Compound; Symmetry; Case; measured; Functional; Remark; Result
Ti3Mo2WSe12; P-62m; -; -; r2SCAN+rVV10; -; "density of states within about 0.4 eV of the Fermi level 0.225 states/eV per atom; energy of mixing from TiMoSe4 and TiWSe4 in the P-6m2 structure -1.146 meV/atom"
orthorhombic Y2PF3; Cmmm, orthorhombic; Vac_F⁰ defect (site 1 of 2), 24-atom simulation cell, with respect to the elemental phases; -; vdW-DF2; doubtful: it includes the strain energy of another functional's geometry; defect formation energy 6.44 eV
rhombohedral SnSiGe2(11-20) surface; R3m, rhombohedral; H-capped slab of thickness 8.2 Å; -; DFT (PBEsol); -; electron affinity 3.52 eV
GeO2; I4/mmm; -; GeO2 (quartz type, P3121): formation enthalpy = -131.7 kcal/mol; MACE-MPA-0 (machine-learned potential); -; energy of formation -1.68 eV per atom
trigonal Zn4CdMgO6; P3m1, trigonal; Vac_Zn⁰ defect (site 3 of 4), 36-atom supercell; -; PBEsol+D3; doubtful: the moment doesn't fit the electron count, so bands are partly filled on this k-mesh; "calculated widest gap near the Fermi level 0.250 eV; calculated gap between filled and empty levels 0.000 eV"
Au; Im-3m; (111) surface, 3.7 Å film; -; PBE+D3; -; density of states within about 0.2 eV of the Fermi level 0.399 states/eV per atom
O3-potassium chromium disulfide(11-20) surface; -; 5.4 Å thick film; -; DFT (PBEsol); -; surface energy 0.60 J/m²
Mo2SSe3; P2/m; sheet, 1 layer; -; r2SCAN+D3(BJ); -; "mean distance to the nearest neighbour 2.464 Å; height between the outermost atoms 3.370 Å; lattice constant a 3.270 Å; lattice constant b 5.660 Å"
tetragonal NiPtFeMn(110) surface; P4mm, tetragonal; 9.5 Å thick film; -; DFT (r2SCAN); doubtful: it includes the strain energy of another functional's geometry; surface energy 2.02 J/m²
tetragonal BiY2O2(100) surface; I4/mmm, tetragonal; 7.8 Å thick film; -; DFT (LDA); -; work function 3.57 eV
orthorhombic AlCuNi(110) surface; Imm2, orthorhombic; 10.5 Å thick film; -; DFT (LDA); -; work function 5.04 eV
A15 Mo3Ga; Pm-3n; Al substituting for Ga, 1 in 8; -; DFT (PBE); -; density of states within about 0.4 eV of the Fermi level 0.459 states/eV per atom
hexagonal MoHfN2(11-20) surface; P-6m2, hexagonal; 4.4 Å thick film; -; PET-OMAD-S (machine-learned potential); -; surface energy 2.29 J/m²
monoclinic GeSi2N4; P21/m, monoclinic; Vac_Si⁰ defect (site 1 of 2), 28-atom supercell; -; DFT (PBE); -; "mean outward shift of the defect site's first shell of neighbours 0.115 Å; largest shift of a host atom 0.158 Å"
rhombohedral AlGaIr4Be2; R-3m, rhombohedral; Si_Al defect, substitution level 1/4; -; DFT (r2SCAN); -; "lattice constant a 4.110 Å; lattice constant c 20.16 Å; mean distance from the doped site to its 8 nearest neighbours 2.476 Å; change in volume per atom -0.480 %"
monoclinic GeSb2SeTe3; Cm, monoclinic; sheet, 1-layer-thick film; -; r2SCAN+rVV10; doubtful; electron affinity 4.44 eV
monoclinic BiSb3S2Te4; Cm, monoclinic; -; -; SevenNet-l3i5+D3(BJ) (machine-learned potential); -; "shear modulus (Hill average) 16.74 GPa; Young's modulus (Hill average) 43.71 GPa; highest zone-centre vibration of the computed cell 199.2 cm⁻¹"
Fe4NaSb12 skutterudite; -; Ni_Fe defect, Ni doping level: 25%; -; DFT (r2SCAN); -; "density of states within about 0.4 eV of the Fermi level 0.314 states/eV per atom; spin polarisation near the Fermi level -71.20 %; net spin moment of the cell 0.989 μB; largest spin moment on one atom 0.657 μB"
trigonal Nb2TaTiN4; P3m1, trigonal; C_N defect (next to 3 Ta and 3 Ti), 6.25% C-doped, under +1.5% (0001) epitaxial strain; -; DFT (r2SCAN); -; density of states within about 0.4 eV of the Fermi level 0.302 states/eV per atom
orthorhombic AuCoSi2(100) surface; Pmn21, orthorhombic; 3.5 Å thick film; -; vdW-DF-cx; -; work function 4.63 eV
rhombohedral AlGaMg3O6; R3m, rhombohedral; Al_i⁰ defect, 44-atom simulation cell, with respect to the elemental phases; -; DFT (r2SCAN); -; defect formation energy 2.58 eV
orthorhombic YLaTe6; Amm2, orthorhombic; -; -; DFT (LDA); doubtful; density of states within about 0.2 eV of the Fermi level 0.256 states/eV per atom
orthorhombic NiCoGeSi(010) surface; Pmn21, orthorhombic; 5.3 Å thick film; -; PW91; doubtful: it includes the strain energy of another functional's geometry; surface energy 1.91 J/m²
orthorhombic GaIn3Te4; Cmcm, orthorhombic; -; -; DFT (r2SCAN); doubtful: the gap is so narrow that the bands may be inverted; mean electron mass 0.17 electron masses